Computed values

Crystal	Symmetry	Case	Functional	Remark	Result
Heusler Co2MnGa	-	+2% biaxial strain parallel to (111)	HSE	doubtful	lowest optical-branch frequency at the BZ center (negative for an imaginary mode) 160.6 cm-1
Ta3TiV2N6 (tantalum titanium vanadium nitride)	P-6, no. 174	-	GGA-PBEsol	-	lowest optical-branch frequency at the BZ center (negative for an imaginary mode) 156.7 cm-1; phonon contribution to the basal-plane electrical resistivity at 300 K 22.07 μΩ·cm; c-axis ρe-ph at 300 K 21.39 μΩ·cm; electron-phonon coupling strength λ 0.237; electronic mean free path ℓ at 300 K 12.86 nm
molybdenum triboride	R-3m, no. 166	-	CHGNet 0.3.0 (machine-learned potential)	-	lowest optical-branch frequency at the BZ center (negative for an imaginary mode) 115.0 cm-1
MgCd3S4	P-43m	-0.8% biaxial strain in the (001) plane	PET-OMat-S (machine-learned potential)	-	lowest optical-branch frequency at the BZ center (negative for an imaginary mode) 54.40 cm-1
CsBaBr3 (cesium barium bromide)	Pnma, no. 62	keeping the CsPbBr3 lattice	GGA-PBEsol	-	lowest optical-branch frequency at the BZ center (negative for an imaginary mode) 11.96 cm-1
Ba2ScO3 (barium scandium oxide)	Immm, no. 71	-	GGA-PBEsol	-	lowest optical-branch frequency at the BZ center (negative for an imaginary mode) 84.27 cm-1
Zr2N2Te	P63/mmc	at 5 GPa	HSE	-	lowest optical-branch frequency at the BZ center (negative for an imaginary mode) 75.90 cm-1
zinc titanium nitride	I-42d, no. 122	applied [001]–[100] shear of +3.38%	GGA-PBEsol	-	lowest optical-branch frequency at the BZ center (negative for an imaginary mode) 151.5 cm-1; orientationally averaged electronic relative permittivity εr,∞ 8.219; n_avg (long-wavelength limit, mean over directions) 2.867
CsClF6	R-3m, no. 166	ε_[11-20] = +2%, uniaxial	r²SCAN	-	lowest optical-branch frequency at the BZ center (negative for an imaginary mode) 40.04 cm-1; orientationally averaged electronic relative permittivity εr,∞ 2.310; n_avg (long-wavelength limit, mean over directions) 1.520
γ′-TiCo3	-	-1.5% biaxial strain parallel to (001)	MACE-MPA-0 (machine-learned potential)	-	lowest optical-branch frequency at the BZ center (negative for an imaginary mode) 157.8 cm-1
Zr4GeSi	I422, no. 97	-	GGA-PBEsol	-	lowest optical-branch frequency at the BZ center (negative for an imaginary mode) 137.5 cm-1
HgTe	P3221	-	r²SCAN	-	lowest optical-branch frequency at the BZ center (negative for an imaginary mode) 20.64 cm-1
SrCuPb	I41md	-	GGA-PBEsol	-	lowest optical-branch frequency at the BZ center (negative for an imaginary mode) 47.14 cm-1
HfV2N (hafnium vanadium nitride)	P4/nmm, no. 129	-	GGA-PBEsol	-	lowest optical-branch frequency at the BZ center (negative for an imaginary mode) 90.25 cm-1; phonon contribution to the basal-plane electrical resistivity at 300 K 39.98 μΩ·cm; c-axis ρe-ph at 300 K 83.55 μΩ·cm; electron-phonon coupling strength λ 0.669; electronic mean free path ℓ at 300 K 2.734 nm
intermetallic MgHf2Zr	P4mm, no. 99	-	GGA-PBEsol	-	lowest optical-branch frequency at the BZ center (negative for an imaginary mode) 95.23 cm-1; phonon contribution to the basal-plane electrical resistivity at 300 K 34.48 μΩ·cm; c-axis ρe-ph at 300 K 57.94 μΩ·cm; electron-phonon coupling strength λ 0.598; electronic mean free path ℓ at 300 K 3.800 nm
TlSbF4	C2, no. 5	-1% biaxial strain parallel to (001)	r²SCAN	-	lowest optical-branch frequency at the BZ center (negative for an imaginary mode) 43.82 cm-1